DFT results

Compound	Space group	System	Method	Result
4H-SiC	#186	pair made of a Si antisite on the C site and a Si antisite on the C site, 4H polytype, charge 0, Cs symmetry, local vibrational mode: the 2nd highest of 5, mainly a stretch of Si-Si, in a phonon gap	r2SCAN meta-GGA	fraction of the mode's kinetic energy on a nearby Si atom (4th largest contribution among 4 such atoms) 0.05
alpha-CaF₂	-	H in an interstitial position, charge -1, Oh symmetry, local vibrational mode: the only one, 3-fold degenerate	r2SCAN meta-GGA	mode kinetic energy fraction on the defect H 0.95
polar orthorhombic HfO₂	#29	pair made of H in an interstitial position and H in an interstitial position, charge -2, C1 symmetry, local vibrational mode: the 3rd highest of 6	r2SCAN meta-GGA	E_kin(atom)/E_kin(mode) for the defect H farther from its nearest Hf 0.94; proportion of the vibrational mode's kinetic energy carried by the defect H with the smaller separation from its closest Hf 0.03
α-GaN	-	pair made of Mn incorporated on the Ga sublattice and Mg incorporated on the Ga sublattice, charge -1, Cs symmetry, local vibrational mode: the 2nd highest of 4, in a phonon gap	r2SCAN meta-GGA	mode kinetic energy fraction on the defect Mg 0.40; fraction of the mode's kinetic energy on a nearby Ga atom (larger contribution of 2 such atoms) 0.09; mode kinetic energy fraction on the smaller contributor of 2 nearby Ga atoms 0.09; fractional contribution to the kinetic energy of the mode from one nitrogen atom located 2.02 Å from the defect magnesium 0.03; fractional contribution to the kinetic energy of the mode from one nitrogen atom located 2.03 Å from the defect magnesium 0.03; polar angle θ of the displacement relative to c (defect Mg) 88 deg
2H-WSe₂	#194	pair made of P incorporated on the Se sublattice and N incorporated on the Se sublattice, 2H polytype, at the measured lattice, charge 0, C1 symmetry, local vibrational mode: the 4th highest of 7	r2SCAN meta-GGA	mode kinetic energy fraction on the defect P 0.86; fractional contribution to the mode kinetic energy from a W neighbour 2.40 Å away from the P of the defect 0.09; fractional contribution to the mode kinetic energy from a W neighbour 2.41 Å away from the P of the defect 0.03; polar angle θ of the displacement relative to c (defect P) 38 deg
monoclinic ZrO₂	-	pair made of Si incorporated on the Zr sublattice and Si incorporated on the Zr sublattice, charge 0, C1 symmetry, local vibrational mode: the highest of 3	r2SCAN meta-GGA	proportion of the vibrational mode's kinetic energy carried by the defect Si with the smaller separation from its closest O 0.43; mode kinetic energy fraction on O at 1.65 Å from the defect Si atom (higher value of 2 such neighbors) 0.22; proportion of the vibrational mode's kinetic energy carried by an O neighbour 1.65 Å away from the Si of the defect (lesser share of 2 such neighbours) 0.14; fractional contribution to the kinetic energy of the mode from one oxygen atom located 1.66 Å from the defect silicon 0.12
quartz-type GeO₂	-	pair made of a vacancy on the O sublattice and P incorporated on the Ge sublattice, charge -1, C1 symmetry, local vibrational mode: the 7th highest of 7, in a phonon gap	r2SCAN meta-GGA	fractional contribution to the kinetic energy of the mode from one oxygen atom located 1.59 Å from the defect phosphorus 0.27; fractional contribution to the kinetic energy of the mode from one oxygen atom located 1.48 Å from the defect phosphorus 0.14; mode kinetic energy fraction on the defect P 0.13; fraction of the mode's kinetic energy on a nearby Ge atom (larger contribution of 2 such atoms) 0.08; fractional contribution to the kinetic energy of the mode from one oxygen atom located 1.55 Å from the defect phosphorus 0.07; fractional contribution to the kinetic energy of the mode from one oxygen atom located 1.58 Å from the defect phosphorus 0.06
HfZrO₄	#7	pair made of Y incorporated on the Zr sublattice and N incorporated on the O sublattice, polar orthorhombic phase, Hf and Zr in alternate (001) planes, charge +3, at a 3-fold site of O, C1 symmetry, local vibrational mode: the highest of 2, mainly a stretch of O-N	r2SCAN meta-GGA	mode kinetic energy fraction on the defect N 0.57; fractional contribution to the kinetic energy of the mode from one oxygen atom located 1.34 Å from the defect nitrogen 0.34; fractional contribution to the kinetic energy of the mode from one oxygen atom located 1.36 Å from the defect nitrogen 0.09